With r²SCAN+rVV10, we obtain for K2NaPaSe4 (P2/m) an occupied Se 4p band centre relative to the VBM of -1.41 eV. Calculations on Mn2Pt2O7 (Fd-3m) with r²SCAN+U yield an average Bader charge of Mn of 1.76 e, an average Bader charge of Pt of 1.71 e and an average Bader charge of O of -0.99 e. Calculations on Zr2Zn15Al2 (R-3m) with r²SCAN yield a Zr 4d partial density of states at the Fermi level per eV per Zr atom of 1.21, a Zn 3d partial density of states at the Fermi level per eV per Zn atom of 0.008 and an Al 3p partial density of states at the Fermi level per eV per Al atom of 0.20. Calculations on VMoB (Pnma) with r²SCAN yield a DOS at the Fermi level of 0.33 per eV per atom. With r²SCAN, we obtain for YCuSe2 (C2/m) a band gap pressure coefficient of -48.7 meV/GPa, a calculated bandgap volume deformation potential αV of 2.68 eV, a calculated derivative of the smallest direct gap with respect to ln V of 2.62 eV and a bulk modulus B of 55.1 GPa. With r²SCAN, we obtain for HoMgIn (P-62m) a Mg–In nearest-neighbor distance of 2.89 Å and a Ho–In nearest-neighbor distance of 3.21 Å. Calculations on TlSrFe2Cl8 (C2/m) with r²SCAN+U+rVV10 yield a Fe–Cl nearest-neighbor distance of 2.21 Å, a Sr–Cl nearest-neighbor distance of 2.88 Å and a Tl–Cl nearest-neighbor distance of 3.21 Å. With r²SCAN, we obtain for TiCoIrSn (F-43m) a Co–Sn nearest-neighbor distance of 2.70 Å, an Ir–Sn nearest-neighbor distance of 2.70 Å and a Ti–Co nearest-neighbor distance of 2.70 Å. With HSE, we obtain for Mg2FeAsO6 (R3) a maximum absolute local magnetic moment on Fe (atomic-sphere integration) of 3.97 μ_B and a maximum absolute local magnetic moment on O (atomic-sphere integration) of 0.13 μ_B. Calculations on Rb2Na(CO3)2 (R-3m) with r²SCAN yield a 4p orbital population per Rb atom (occupied states) of 6.0, a Rb 4p-band center vs. EF (occupied states) of -9.29 eV, a 2p orbital population per C atom (occupied states) of 1.4, a C 2p-band center vs. EF (occupied states) of -5.95 eV, a 2p orbital population per O atom (occupied states) of 4.8 and an O 2p-band center vs. EF (occupied states) of -3.17 eV. Calculations on Zr3AuN (Cmcm) with r²SCAN yield an unscreened free-electron (Drude) plasma energy of 3.20 eV, a minimum unscreened plasma energy over polarizations of 2.56 eV, a lowest plasmon frequency of 14.91 eV, a solar absorptivity of the opaque material of 46 %, a visible light transmittance of a 10 nm film of 23 % and a width of the energy range where the principal components of Re ε differ in sign of 0.00 eV. Calculations on In3Te (P4/mmm) with r²SCAN+rVV10 yield a CIE 1976 lightness of 87, an a* of 1, a b* value of 1 and a colour coordinate C* (CIELAB) of 1. With r²SCAN, we obtain for Ca2AgNiN2 (Pmmm) a resistivity–mean free path product along the worst axis of 521 ×10⁻¹⁶ Ω m². Calculations on Nb4InB2P (P-6m2) with r²SCAN yield a reflectivity (450 nm) of 50 %, a reflectivity (550 nm) of 49 %, a reflectivity (633 nm) of 48 % and a reflectivity (650 nm) of 49 %. With HSE, we obtain for andremeyerite BaFe2Si2O7 a calculated smallest direct gap of 3.42 eV. Calculations on LaMn6Al6 (Imm2) with r²SCAN yield a 3p orbital population per Al atom (occupied states) of 2.4 and an Al 3p-band center vs. EF (occupied states) of -3.26 eV. With r²SCAN+U, we obtain for cobalt(III) fluoride (I4/mcm) a Co–F nearest-neighbor distance of 1.84 Å. Calculations on Y8RhZn2 (C2/m) with r²SCAN yield a calculated band gap of 0.00 eV. Calculations on Rb3YTh2Te6 (C2/m) with r²SCAN+rVV10 yield an Y 4d partial density of states at the Fermi level per eV per Y atom of 1.13, a Th 6d partial density of states at the Fermi level per eV per Th atom of 1.62, a Th 5f partial density of states at the Fermi level per eV per Th atom of 0.45, a Te 5s partial density of states at the Fermi level per eV per Te atom of 0.004 and a Te 5p partial density of states at the Fermi level per eV per Te atom of 0.095. Calculations on TiAsTe (Immm) with r²SCAN yield a 5s orbital population per Te atom (occupied states) of 1.8, a Te 5s-band center vs. EF (occupied states) of -11.59 eV, a 5p orbital population per Te atom (occupied states) of 4.2 and a Te 5p-band center vs. EF (occupied states) of -3.31 eV. With r²SCAN shifted to the HSE06 gap, we obtain for MgTeO4 (P2/c) a 589 nm refractive index along an indicatrix axis inclined at 17° to a of 1.87, a refractive index along the b axis at 589 nm of 1.92 and a refractive index (589 nm, 20° from c) of 1.95. With r²SCAN, we obtain for Gd2Bi2O7 (Fd-3m) an EFG Vzz (Gd) of -12.2 ×10²¹ V/m², an electric field gradient asymmetry η at the gadolinium nucleus of 0.00, a magnitude of e²qQ/h at the Gd site of 376 MHz, a highest NQR transition frequency for Gd of 188 MHz, an EFG Vzz (Bi) of 22.8 ×10²¹ V/m² and an electric field gradient asymmetry η at the bismuth nucleus of 0.00. Calculations on the Mössbauer hyperfine parameters of 121Sb in Ag3SbSe4 (I-42m) with r²SCAN+rVV10 yield a Sb isomer shift δ (vs. InSb) of 0.00 mm/s, an eQV_zz(Sb) of -0.28 mm/s, an EFG Vzz (Sb) of 0.63 ×10²¹ V/m² and an electric field gradient asymmetry η at the antimony nucleus of 0.00. Calculations on the Mössbauer hyperfine parameters of 99Ru in AuRu(SO4)2 (P-1) with r²SCAN yield a Ru Mössbauer shift δ (w.r.t. Ru metal) of -0.73 mm/s, an eQV_zz(Ru) of -1.28 mm/s, an EFG Vzz (Ru) of -16.5 ×10²¹ V/m² and an electric field gradient asymmetry η at the ruthenium nucleus of 0.56. Calculations on CeScSb (I4/mmm) with r²SCAN+rVV10 yield a spontaneous magnetization of 0.40 T and a spin polarization at the Fermi level of 59 %. Calculations on Fe2Ni9Pd (P4/mmm) with r²SCAN yield a 3d orbital population per Fe atom (occupied states) of 6.6, a Fe 3d-band center vs. EF (occupied states) of -3.66 eV, a 3d orbital population per Ni atom (occupied states) of 8.8, a Ni 3d-band center vs. EF (occupied states) of -2.33 eV, a 4d orbital population per Pd atom (occupied states) of 9.4 and a Pd 4d-band center vs. EF (occupied states) of -3.59 eV. Calculations on TaMnRh2 (I4/mmm) with r²SCAN yield an average Bader charge of Ta of 1.41 e, an average Bader charge of Mn of 0.71 e and an average Bader charge of Rh of -1.06 e. Calculations on Sr3GaAlSi2 (Imm2) with r²SCAN yield an unscreened free-electron (Drude) plasma energy of 2.39 eV, a minimum unscreened plasma energy over polarizations of 0.85 eV, a lowest plasmon frequency of 0.73 eV, an interband transition threshold of 0.66 eV, a transparency window width above the plasmon energy of 0.00 eV and a solar absorptivity of the opaque material of 60 %. Calculations on Pu2Al3Ge (R-3m) with r²SCAN yield a 4s orbital population per Ge atom (occupied states) of 1.2, a Ge 4s-band center vs. EF (occupied states) of -8.68 eV, a 4p orbital population per Ge atom (occupied states) of 2.7 and a Ge 4p-band center vs. EF (occupied states) of -3.30 eV. With r²SCAN, we obtain for La3Pd2Zn2Ge4 (Immm) a resistivity–mean free path product along the worst axis of 71.0 ×10⁻¹⁶ Ω m². Calculations on HfFeCoB2 (I-4m2) with r²SCAN yield a 2p orbital population per B atom (occupied states) of 2.7 and a B 2p-band center vs. EF (occupied states) of -4.13 eV. With r²SCAN, we obtain for RaZnH4 (Pnma) an electron effective mass along the b axis of 0.85 m_0, an a-axis electron effective mass of 1.6 m_0 and an electron effective mass along c of 2.1 m_0.